{"formula": "In2AlGaO6", "sg": "Cm, #8", "xc": "DFT (PBEsol)", "mean bond length at the Ga site for 4-fold coordination [Å]": 1.881, "mean bond length at the Al site for 4-fold coordination [Å]": 1.928}
{"formula": "InGa3Al4P6As2", "sg": "Cm, #8", "xc": "DFT (PBE)", "mean bond length at the Ga site for 4-fold coordination [Å]": 2.428, "mean bond length at the In site for 4-fold coordination [Å]": 2.539}